Computed values

* isolated Mo adatom on Mo(110) biaxially compressed by 1.5%: r²SCAN+rVV10 nearest-neighbor Mo distance at the lowest-energy site 2.40 Å, adatom z coordinate at its ground-state site, with the clean surface's topmost atom at z = 0 1.84 Å, Bader partial charge at the energetically preferred site -0.09 e, Hirshfeld spin moment (absolute value) of the adsorbed atom at its global-minimum adsorption site 0.00 μ_B
* slab model of the orthorhombic Pca21 HfO$_{2}$ (111) surface (free-standing, 3 cation layers), polar direction c, 45 Å² surface cell with 1 H⁺ attached to the negative face and 1 OH⁻ to the positive face: HSE06 on r²SCAN+rVV10 geometries (remark: not checked against measurements; sensitive to the arrangement of H; the k-mesh can miss a band edge) ionization potential of the positively poled surface 7.21 eV, E$_{vac}$ − E$_{VBM}$ at the negative polar surface 6.79 eV, electron affinity E$_{vac}$ − E$_{C}$ on the side with positive bound polarization charge 1.67 eV, P− surface electron affinity 1.25 eV, calculated electronic band gap (counting any surface states) 5.5 eV
* amorphous In-Ga oxide (In:Ga = 2:1), 48 In atoms, defect-free, quenched sample 2: r2SCAN meta-GGA (remark: not checked against measurements; a learned potential made the glass) initial-state In 1s core-electron binding energy (CEBE) relative to the mean of all In atoms, averaged across the 3 with bonds to 4 O 0.27 eV, initial-state In 1s core-electron binding energy (CEBE) relative to the mean of all In atoms, averaged across the 11 with bonds to 5 O 0.09 eV, initial-state In 1s core-electron binding energy (CEBE) relative to the mean of all In atoms, averaged across the 30 with bonds to 6 O -0.07 eV, initial-state In 1s core-electron binding energy (CEBE) relative to the mean of all In atoms, averaged across the 4 with bonds to 7 O 0.08 eV
* [Co(C$_{2}$H$_{2}$N$_{3}$)(H$_{2}$O)$_{5}$]+ in water, octahedral, quartet, ligand bound by 1 ring N; ligand, in any protonation state: 1,2,3-triazole: ωB97M-V/SMD//B3LYP-D4 with no outer waters highest occupied orbital eigenvalue ε$_{H}$ -9.290 eV, E$_{LUMO}$ (possibly a diffuse state) 0.512 eV, ΔG$_{solv}$ (implicit solvent) -328.9 kJ mol⁻¹, μ (center-of-mass origin) 10.74 D
* a-InGaZnO$_{4}$ (cooling rate 3 K/ps), 13 O atoms (those within 4 Å of the defect) at an O vacancy (charge +2; the missing O was bonded to 2 In and 1 Zn; nearest metals In at 2.2 Å, Zn at 2.5 Å, Ga at 2.9 Å, In at 3.4 Å and Zn at 3.5 Å): r2SCAN meta-GGA (remark: not checked against measurements; a learned potential made the glass; without the cell's charged background, about 0.2 eV higher per unit of positive charge) mean O 1s binding energy shift in the initial-state approximation, relative to the same atoms without the defect 0.26 eV
* Mo in place of Nb at the 180° domain wall on (11-20) in R3c LiNbO3, the Y wall, charge +1, defect at (0.5, 0.5, 0.5) of the non-polar parent's rhombohedral cell, one defect per 82 Å² of wall: LDA on r²SCAN+rVV10 geometries (remark: not checked against measurements; uncorrected for its images' field, which can attract the wall) E$_{a}$ for the wall step through the defect, easier direction 0.140 eV, harder-direction activation barrier for a domain-wall step across the defect 0.142 eV, maximum cumulative energy rise as the domain wall passes the defect, easier direction 0.249 eV, overall DW propagation barrier across the defect site (harder direction) 0.253 eV
* PH$_{2}$* on Si-terminated Mo$_{3}$Si(110): optB88-vdW//rev-vdW-DF2 (remark: the same calculation in rev-vdW-DF2 missed its lab check) reaction energy of formation from gaseous PH$_{3}$ and gaseous H$_{2}$ -1.02 eV
* Mo$_{5}$As$_{4}$ (I4/m, #87), at the r2SCAN equilibrium geometry: PBEsol + Boltzmann transport with a constant mean free path (remark: the same calculation in r2SCAN missed its lab check; a component's sign depends on the scattering that is assumed; so anisotropic that a polycrystal's value can lie far from the mean) ordinary R$_{H}$ at 295 K (H ∥ a, low-field limit, negative if electron-like) -1.82 ×10⁻¹⁰ m³/C, ordinary Hall coefficient R$_{0}$ in the low-field limit (T = 295 K, H ∥ c, negative for electrons) 2.24 ×10⁻¹⁰ m³/C, ordinary Hall coefficient R$_{0}$ in the weak-field limit at 295 K, averaged over directions (negative for electron-like carriers) -0.469 ×10⁻¹⁰ m³/C
* free pair of neutral manganese and gold atoms, unrestricted formalism, lowest electronic state obtained: scalar-relativistic r²SCAN ⟨S²⟩ value at R = 1.3 Å 6.01, ⟨S²⟩ value at R = 1.4 Å 6.02, ⟨S²⟩ value at R = 1.5 Å 6.02, ⟨S²⟩ value at R = 1.6 Å 12.02, ⟨S²⟩ value at R = 1.8 Å 12.03, ⟨S²⟩ value at R = 2 Å 12.02
* amorphous Al$_{2}$O$_{3}$ with 7.2 OH/nm², reaction Mo(CO)6 → Mo(CO)5* + CO at a full inhibitor layer of pivalic acid (bound by tBuCOOH + OH* → C5H9O2* + H2O; 3.6 per nm²), 10 Pa gas pressure, 1.11 nm² cell: transition-state theory on r²SCAN+rVV10 (remark: not checked against measurements; from a constrained structure, not a true saddle; one patch of a glass that a learned potential made; the slab has a lower form; with estimated vibrations) log10(ν / s⁻¹) of the reaction out of the adsorbed state at 250 °C 12.3, log10 of the rate constant from the adsorbed state in s⁻¹ at 250 °C -43.4
* surface reaction PO(ads) → O(ads) + P(ads) on Al-terminated Al$_{3}$Ti(110): harmonic transition-state theory on rev-vdW-DF2 (remark: this method missed its lab check on barriers; the saddle is mainly another motion than the bond's breaking) log10(k$_{1}$/s⁻¹), forward step, T = 200 °C 11.4, log10(k$_{1}$/s⁻¹), forward step, T = 300 °C 11.6, log10(k$_{1}$/s⁻¹), forward step, T = 400 °C 11.8, base-10 logarithm of the per-site reverse rate constant in s⁻¹ at 300 °C and unit coverages -2.5
* dangling bond on an N atom bonded to two Si, near the Si$_{3}$N$_{4}$–Si(001) interface, 1.6 Å into the amorphous Si3N4 from interface 1, total charge +1, reaction: among the atoms of N-H + H on an anion, a step that breaks Si-Si, N-H and N-H and forms Si-N, Si-H and N-H: HSE06 hybrid DFT (remark: one path at one site in one model; a more direct path may be much lower; more than one step, with one saddle converged; not checked against measurements) energy barrier from the initial state to the transition state 3.86 eV, reverse barrier 4.36 eV